Computed values

We ran HSE06 on B20 PtAl in P213 (remark: without LO-TO splitting) and found that its highest optical phonon frequency at Γ is 347 cm^-1.

We ran PET-OMAD-S (machine-learned potential) on BaSrIn2N2 in Imma (remark: without LO-TO splitting) and found that its highest optical phonon frequency at Γ is 575 cm^-1.

We ran Stillinger-Weber (force field) on Cd6S2Te3Se in P1 (remark: without LO-TO splitting) and found that its highest optical phonon frequency at Γ is 349 cm^-1.

When TeCl3 in Cm (at 2 GPa) is calculated with HSE06+D3 (remark: without LO-TO splitting), the highest optical phonon frequency at Γ is 341 cm^-1.

When Ta2V3 in Fmmm (at 4 GPa) is calculated with r²SCAN (remark: without LO-TO splitting), the highest optical phonon frequency at Γ is 259 cm^-1.

When SrZnS2O8 in P-3m1 is calculated with PBEsol (remark: without LO-TO splitting), the highest optical phonon frequency at Γ is 1173 cm^-1.

When alpha-Li3BN2 (at 15 GPa) is calculated with LDA (remark: without LO-TO splitting), the highest optical phonon frequency at Γ is 1838 cm^-1.

When In4GaN5 in R3m is calculated with PET-MAD-S 1.6 (machine-learned potential) (remark: without LO-TO splitting), the highest optical phonon frequency at Γ is 667 cm^-1.

We ran MACE-MPA-0 (machine-learned potential) on Nb6AlBi in Pm-3 (in the Nb6InBi lattice) (remark: without LO-TO splitting) and found that its highest optical phonon frequency at Γ is 183 cm^-1.

We ran SOGGA on CaTa2O6 in P4/mmm (remark: without LO-TO splitting) and found that its highest optical phonon frequency at Γ is 919 cm^-1.

We ran r²SCAN on GaO in Imm2 (remark: without LO-TO splitting) and found that its highest optical phonon frequency at Γ is 647 cm^-1.

When Ga3AlAs2Sb2 in Pmm2 is calculated with LDA+SOC (remark: without LO-TO splitting), the highest optical phonon frequency at Γ is 351 cm^-1.

We ran vdW-DF2 on hexagonal close-packed Al (uniaxially strained by +0.8% along [0001]) (remark: without LO-TO splitting) and found that its highest optical phonon frequency at Γ is 259 cm^-1.

When AgO2F6 in P-1 (at 1 GPa) is calculated with r²SCAN+D3(BJ) (remark: doubtful: the cell may not be fully relaxed; without LO-TO splitting), the highest optical phonon frequency at Γ is 1830 cm^-1.

We ran PBEsol on MgZr3Cu2NiAl2 in Amm2 (remark: without LO-TO splitting) and found that its highest optical phonon frequency at Γ is 361 cm^-1.

We ran PBEsol on SrAlO3 in Pm-3m (+4.5% shear strain between [110] and [001]) (remark: without LO-TO splitting) and found that its highest optical phonon frequency at Γ is 642 cm^-1.

When Nb3Cu2Al in P4/mmm is calculated with PET-OMat-S (machine-learned potential) (remark: without LO-TO splitting), the highest optical phonon frequency at Γ is 311 cm^-1.

When half-Heusler LiAlGe is calculated with PET-OMAD-S (machine-learned potential) (remark: without LO-TO splitting), the highest optical phonon frequency at Γ is 332 cm^-1.

We ran r²SCAN on VMoPt4 in Pmmm (remark: without LO-TO splitting) and found that its highest optical phonon frequency at Γ is 228 cm^-1.

We ran PET-OMat-S (machine-learned potential) on PbCdSnS3 in P3m1 (remark: without LO-TO splitting) and found that its highest optical phonon frequency at Γ is 228 cm^-1.

We ran HISS on MnCo in Pm-3m (remark: doubtful; without LO-TO splitting) and found that its highest optical phonon frequency at Γ is 231 cm^-1.

We ran HSE06 on BaAg2SnS4 in I222 (remark: without LO-TO splitting) and found that its highest optical phonon frequency at Γ is 355 cm^-1.

When AgGa3As2Se2 in P-4m2 is calculated with r²SCAN (remark: without LO-TO splitting), the highest optical phonon frequency at Γ is 278 cm^-1.

We ran PBEsol on AgNi5 in Pmmm (on the lattice of AgCu5) (remark: without LO-TO splitting) and found that its highest optical phonon frequency at Γ is 244 cm^-1.